When p-type carriers in rhombohedral BiS3Sc (R3c) is calculated with HSE06 + spin-orbit coupling, the S (300 K, doping 1e+18 cm⁻³) is 598 uV/K, the S (300 K, doping 1e+19 cm⁻³) is 400 uV/K, the S (300 K, doping 1e+20 cm⁻³) is 209 uV/K and the S (300 K, doping 1e+21 cm⁻³) is 53 uV/K.
When n-type carriers in monoclinic As2S2Se (P2_1/c) is calculated with r2SCAN + spin-orbit coupling, the S (300 K, doping 1e+21 cm⁻³) is -12 uV/K.
When n-type carriers in rhombohedral ordered Bi2Te1.5S1.5 (R3m) is calculated with HSE06 + spin-orbit coupling, the S (300 K, doping 1e+18 cm⁻³) is -24 uV/K.
We ran HSE06 + spin-orbit coupling on holes in Ba3Ge2N2 (P21/m) and found that its S (300 K, doping 1e+18 cm⁻³) is -5 uV/K and its S (300 K, doping 1e+21 cm⁻³) is -7 uV/K.
When p-type carriers in trigonal zinc perrhenate (P-3m1) is calculated with HSE06 + spin-orbit coupling, the S (300 K, doping 1e+18 cm⁻³) is 760 uV/K, the S (300 K, doping 1e+19 cm⁻³) is 562 uV/K, the S (300 K, doping 1e+20 cm⁻³) is 364 uV/K and the S (300 K, doping 1e+21 cm⁻³) is 173 uV/K.
We ran HSE06 + spin-orbit coupling on electrons in HgCd2O3 (Imm2) and found that its S (300 K, doping 1e+18 cm⁻³) is -178 uV/K and its S (300 K, doping 1e+19 cm⁻³) is -63 uV/K.
We ran HSE06 + spin-orbit coupling on p-type carriers in orthorhombic Ba4InO8Sb (Cmmm) and found that its S (300 K, doping 1e+18 cm⁻³) is 643 uV/K, its S (300 K, doping 1e+19 cm⁻³) is 445 uV/K, its S (300 K, doping 1e+20 cm⁻³) is 251 uV/K and its S (300 K, doping 1e+21 cm⁻³) is 91 uV/K.
When p-type carriers in monoclinic Lu2O4Zn (C2/m) is calculated with HSE06 + spin-orbit coupling, the S (300 K, doping 1e+18 cm⁻³) is 573 uV/K, the S (300 K, doping 1e+19 cm⁻³) is 376 uV/K, the S (300 K, doping 1e+20 cm⁻³) is 193 uV/K and the S (300 K, doping 1e+21 cm⁻³) is 72 uV/K.
We ran r2SCAN + spin-orbit coupling on n-type carriers in orthorhombic barium yttrium oxide (Pnma) and found that its S (300 K, doping 1e+21 cm⁻³) is -20 uV/K.
We ran HSE06 + spin-orbit coupling on p-type carriers in trigonal C6FeN6Sn2 (P-3) and found that its S (300 K, doping 1e+18 cm⁻³) is 666 uV/K, its S (300 K, doping 1e+19 cm⁻³) is 470 uV/K, its S (300 K, doping 1e+20 cm⁻³) is 284 uV/K and its S (300 K, doping 1e+21 cm⁻³) is 138 uV/K.
When p-type carriers in rhombohedral ordered Bi2Te1.5Se1.5 (R3m) is calculated with HSE06 + spin-orbit coupling, the S (300 K, doping 1e+20 cm⁻³) is 115 uV/K and the S (300 K, doping 1e+21 cm⁻³) is 20 uV/K.
We ran HSE06 + spin-orbit coupling on holes in BiInS2 (R-3m) and found that its S (300 K, doping 1e+19 cm⁻³) is -1 uV/K.
We ran HSE06 + spin-orbit coupling on electrons in quartz-type BAsO4 (P3121) and found that its S (300 K, doping 1e+21 cm⁻³) is -14 uV/K.
When n-type carriers in orthorhombic O5Y2Zr (Pnma) is calculated with HSE06 + spin-orbit coupling, the S (300 K, doping 1e+21 cm⁻³) is -24 uV/K.
When p-type carriers in monoclinic H5O8P2Tl (C2/c) is calculated with HSE06 + spin-orbit coupling, the S (300 K, doping 1e+18 cm⁻³) is 628 uV/K, the S (300 K, doping 1e+19 cm⁻³) is 431 uV/K, the S (300 K, doping 1e+20 cm⁻³) is 241 uV/K and the S (300 K, doping 1e+21 cm⁻³) is 97 uV/K.
When electrons in LiYF4 (I41/a) is calculated with HSE06 + spin-orbit coupling, the S (300 K, doping 1e+18 cm⁻³) is -435 uV/K, the S (300 K, doping 1e+19 cm⁻³) is -244 uV/K, the S (300 K, doping 1e+20 cm⁻³) is -95 uV/K and the S (300 K, doping 1e+21 cm⁻³) is -54 uV/K.
We ran HSE06 + spin-orbit coupling on p-type carriers in orthorhombic CdC2H3PO3·H2O (Pmn2_1) and found that its S (300 K, doping 1e+18 cm⁻³) is 633 uV/K, its S (300 K, doping 1e+19 cm⁻³) is 434 uV/K, its S (300 K, doping 1e+20 cm⁻³) is 239 uV/K and its S (300 K, doping 1e+21 cm⁻³) is 64 uV/K.
We ran HSE06 + spin-orbit coupling on electrons in LaScTeO6 (P-31c) and found that its S (300 K, doping 1e+18 cm⁻³) is -479 uV/K, its S (300 K, doping 1e+19 cm⁻³) is -286 uV/K, its S (300 K, doping 1e+20 cm⁻³) is -142 uV/K and its S (300 K, doping 1e+21 cm⁻³) is -80 uV/K.
We ran HSE06 + spin-orbit coupling on n-type carriers in tetragonal GeHfTe (P4/nmm) and found that its S (300 K, doping 1e+18 cm⁻³) is 2 uV/K, its S (300 K, doping 1e+19 cm⁻³) is 2 uV/K and its S (300 K, doping 1e+20 cm⁻³) is 2 uV/K.
When p-type carriers in rhombohedral As2S4Sn3Te2 (R-3m) is calculated with r2SCAN + spin-orbit coupling (remark: The undoped crystal's own electrons and holes change the coefficient by 10 μV/K or more up to 10¹⁸ per cm³ at 300 K, up to 10¹⁹ at 600 K and up to 10²⁰ at 900 K, and the second set's often at heavier doping and lower temperature too. Those values hang on the gap, and on giving electrons and holes the same relaxation time. r2SCAN usually makes a gap too narrow. HSE06 gives these bands a gap of 0.18 eV), the S (300 K, doping 1e+21 cm⁻³) is 40 uV/K.
When holes in Ca2BiGaO6 (P21/c) is calculated with HSE06 + spin-orbit coupling, the S (300 K, doping 1e+18 cm⁻³) is 770 uV/K, the S (300 K, doping 1e+19 cm⁻³) is 572 uV/K, the S (300 K, doping 1e+20 cm⁻³) is 375 uV/K and the S (300 K, doping 1e+21 cm⁻³) is 191 uV/K.
We ran HSE06 + spin-orbit coupling on p-type carriers in tetragonal AsCuSiZr (P4/nmm) and found that its S (300 K, doping 1e+18 cm⁻³) is -6 uV/K, its S (300 K, doping 1e+19 cm⁻³) is -6 uV/K, its S (300 K, doping 1e+20 cm⁻³) is -6 uV/K and its S (300 K, doping 1e+21 cm⁻³) is -13 uV/K.
We ran HSE06 on n-type carriers in orthorhombic Ge3Ru2 and found that its S (300 K, doping 1e+18 cm⁻³) is -647 uV/K, its S (300 K, doping 1e+19 cm⁻³) is -449 uV/K, its S (300 K, doping 1e+20 cm⁻³) is -255 uV/K and its S (300 K, doping 1e+21 cm⁻³) is -92 uV/K.
We ran r2SCAN + spin-orbit coupling on n-type carriers in trigonal cesium hexachlorocerate(IV) (P-3m1) (remark: The undoped crystal's own electrons and holes change the coefficient by 10 μV/K or more up to 10¹⁹ per cm³ at 900 K, and the second set's often at heavier doping and lower temperature too. Those values, of which some even have their sign reversed, hang on the gap, and on giving electrons and holes the same relaxation time. r2SCAN usually makes a gap too narrow. HSE06 gives these bands a gap of 3.09 eV; The electrons are so heavy that they may hop rather than move in bands, which the calculation assumes) and found that its S (300 K, doping 1e+19 cm⁻³) is -576 uV/K, its S (300 K, doping 1e+20 cm⁻³) is -377 uV/K and its S (300 K, doping 1e+21 cm⁻³) is -170 uV/K.
When p-type carriers in cubic thallium hexachloroplatinate (Fm-3m) is calculated with HSE06 + spin-orbit coupling, the S (300 K, doping 1e+18 cm⁻³) is 745 uV/K, the S (300 K, doping 1e+19 cm⁻³) is 547 uV/K, the S (300 K, doping 1e+20 cm⁻³) is 349 uV/K and the S (300 K, doping 1e+21 cm⁻³) is 155 uV/K.
When n-type carriers in trigonal zinc sulfide (P3m1) is calculated with HSE06 + spin-orbit coupling, the S (300 K, doping 1e+18 cm⁻³) is -284 uV/K, the S (300 K, doping 1e+19 cm⁻³) is -111 uV/K and the S (300 K, doping 1e+20 cm⁻³) is -27 uV/K.
We ran HSE06 + spin-orbit coupling on p-type carriers in monoclinic La2O11Te4 (C2/c) and found that its S (300 K, doping 1e+21 cm⁻³) is 47 uV/K.
We ran r2SCAN + spin-orbit coupling on electrons in Zn2InGaO5 (P63/mmc) and found that its S (300 K, doping 1e+20 cm⁻³) is -33 uV/K.
When holes in Sb2OTe2 (C2/m) is calculated with r2SCAN + spin-orbit coupling (remark: The undoped crystal's own electrons and holes change the coefficient by 10 μV/K or more up to 10¹⁹ per cm³ at 300 K, up to 10²⁰ at 600 K and up to 10²⁰ at 900 K, and the second set's often at heavier doping and lower temperature too. Those values, of which some even have their sign reversed, hang on the gap, and on giving electrons and holes the same relaxation time. r2SCAN usually makes a gap too narrow. HSE06 gives these bands a gap of 0.35 eV), the S (300 K, doping 1e+18 cm⁻³) is -2 uV/K.
When n-type carriers in orthorhombic bismuth triborate is calculated with r2SCAN + spin-orbit coupling, the S (300 K, doping 1e+18 cm⁻³) is -608 uV/K, the S (300 K, doping 1e+19 cm⁻³) is -409 uV/K, the S (300 K, doping 1e+20 cm⁻³) is -212 uV/K and the S (300 K, doping 1e+21 cm⁻³) is -54 uV/K.
We ran HSE06 + spin-orbit coupling on p-type carriers in hexagonal lutetium scandate (P6_3/mmc) and found that its S (300 K, doping 1e+18 cm⁻³) is 615 uV/K, its S (300 K, doping 1e+19 cm⁻³) is 418 uV/K, its S (300 K, doping 1e+20 cm⁻³) is 231 uV/K and its S (300 K, doping 1e+21 cm⁻³) is 87 uV/K.
We ran HSE06 + spin-orbit coupling on p-type carriers in marcasite iron ditelluride (Pnnm) and found that its S (300 K, doping 1e+18 cm⁻³) is 421 uV/K, its S (300 K, doping 1e+19 cm⁻³) is 230 uV/K, its S (300 K, doping 1e+20 cm⁻³) is 80 uV/K and its S (300 K, doping 1e+21 cm⁻³) is 18 uV/K.